Calculated properties

Crystal, Symmetry, Functional, Magnetic moment [μB per atom]
GeLiLuO₄, Imma, DFT (r2SCAN), 0.0